Computed values

At the rev-vdW-DF2 level, the reaction CoH(PF3)3* → Co(PF3)3* + H* on Co/Si-terminated CoSi2(110) shows a d(Co–H) at the transition state for the bond being cleaved of 2.17 Å, an imaginary frequency of the transition state (magnitude, rigid slab) of 500 cm⁻¹, a q_ads(TS), net Bader charge of -0.36 e and a ZPE correction to the forward barrier of -0.06 eV.